At the MACE-MPA-0 (machine-learned potential) level, a V_Au^0 center in PtAuBi2 in #166 (28-site supercell, all Δμ = 0 relative to the elemental phases) shows a ΔEf of -0.27 eV. According to hybrid DFT (HSE06), a V_N^0 center (site 4 of 6) in Sc4InAlN6 in #25 (48-site supercell, all Δμ = 0 relative to the elemental phases) (remark: doubtful: it includes the strain energy of another functional's geometry) has a ΔEf of 2.84 eV. According to SevenNet-l3i5 (machine-learned potential), an O_i^0 center in Hf3Pd4 in #148 (Hf-rich limit, 28-atom supercell) has a ΔEf of -1.69 eV. According to rVV10, a Te_S^0 center (site 6 of 7) in Mo2V2S7Te in #156 (36-site supercell, all Δμ = 0 relative to the elemental phases) has a ΔEf of 1.09 eV. At the DFT (LDA) level, a V_In^0 center (site 2 of 6) in In6PAs4Sb in #156 (36-site supercell, all Δμ = 0 relative to the elemental phases) (remark: doubtful: it includes the strain energy of another functional's geometry) shows a ΔEf of 4.05 eV. At the MACE-MPA-0 (machine-learned potential) level, a V_O^0 center (site 4 of 7) in Al2GeSiO7 in #9 (44-site supercell, all Δμ = 0 relative to the elemental phases) shows a ΔEf of 5.23 eV. At the r2SCAN+D3(BJ)-ATM+SOC level, a Mg_Zn^0 center (site 1 of 4) in MgCd2Zn4Te7 in #160 (42-site supercell, all Δμ = 0 relative to the elemental phases) (remark: doubtful: it includes the strain energy of another functional's geometry) shows a ΔEf of -1.06 eV. At the DFT (PBEsol) level, a V_In^0 center (site 1 of 2) in In3Sn in #123 (In-rich limit, 32-atom supercell) (remark: doubtful) shows a ΔEf of 0.46 eV. At the vdW-DF3-opt2 level, a neutral Si interstitial in Ge5Si3 in Amm2 (48-atom cell, Ge-rich) (remark: doubtful: it includes the strain energy of another functional's geometry) shows a ΔEf of 3.63 eV. According to rVV10, a Zr_Hf^0 center (site 2 of 4) in Hf4ZrS6Se4 in #156 (45-site supercell, all Δμ = 0 relative to the elemental phases) has a ΔEf of -0.04 eV. According to AM05, a V_Cd^0 center (site 4 of 5) in Cd5Hg3Se6Te2 in #1 (32-site supercell, all Δμ = 0 relative to the elemental phases) (remark: doubtful: it includes the strain energy of another functional's geometry) has a ΔEf of 2.81 eV. According to r2SCAN+SOC, a Mo_Zr^0 center in Zr2MoAu in #123 (32-site supercell, all Δμ = 0 relative to the elemental phases) has a ΔEf of 1.18 eV. At the PET-MAD-S 1.6 (machine-learned potential) level, a N_i^0 center in Ba5TaN4F2 in #38 (36-site supercell, all Δμ = 0 relative to the elemental phases) shows a ΔEf of -2.94 eV. At the hybrid DFT (HSE06) level, a V_Cu^0 center (site 2 of 4) in AgCu8In3 in #8 (36-site supercell, all Δμ = 0 relative to the elemental phases) (remark: doubtful: it includes the strain energy of another functional's geometry) shows a ΔEf of 0.85 eV. At the SOGGA level, a Cs_K^0 center in CsK2ScP2O8 in #164 (28-site supercell, all Δμ = 0 relative to the elemental phases) (remark: doubtful: it includes the strain energy of another functional's geometry) shows a ΔEf of 0.41 eV. At the vdW-DF-C09 level, a V_Mg^0 center (site 2 of 3) in Mg5Ni3O8 in #166 (32-site supercell, all Δμ = 0 relative to the elemental phases) (remark: doubtful: it includes the strain energy of another functional's geometry) shows a ΔEf of 6.47 eV. At the vdW-DF2 level, an Ir_Pd^0 center in IrRhPd in #164 (54-site supercell, all Δμ = 0 relative to the elemental phases) (remark: doubtful: it includes the strain energy of another functional's geometry) shows a ΔEf of 0.23 eV. According to DFT (LDA), a V_O^0 center in Sr2PtNiO6 in #148 (40-site supercell, all Δμ = 0 relative to the elemental phases) (remark: doubtful: it includes the strain energy of another functional's geometry) has a ΔEf of 1.84 eV. According to DFT (PBEsol), a Pb_Se^0 center in Pb7S2Se2Te3 in #2 (28-site supercell, all Δμ = 0 relative to the elemental phases) has a ΔEf of 2.64 eV. According to r2SCAN+rVV10, a S_Sn^0 center (next to 3 S and 3 Se) in SnGeSSe3 in #156 (36-site supercell, all Δμ = 0 relative to the elemental phases) (remark: doubtful: it includes the strain energy of another functional's geometry) has a ΔEf of 2.64 eV. According to DFT (PBEsol), a H_i^0 center in SnGe2STe2 in #6 (24-site supercell, all Δμ = 0 relative to the elemental phases) has a ΔEf of 1.07 eV. According to r2SCAN+D3(BJ), a V_C^0 center (site 1 of 8) in TiSi7C8 in #8 (32-site supercell, all Δμ = 0 relative to the elemental phases) has a ΔEf of 4.71 eV. According to DFT (r2SCAN), a neutral Cu vacancy (next to 4 Ag, 6 Cu and 2 Ni) in NiAgCu6 in Pm (32-atom cell, from the pure elements) has a ΔEf of 0.76 eV. According to PET-MAD-S 1.6+D3(BJ) (machine-learned potential), a V_Rb^0 center (site 1 of 2) in Rb2Po3 in #9 (Rb-rich limit, 30-atom supercell) has a ΔEf of 2.60 eV.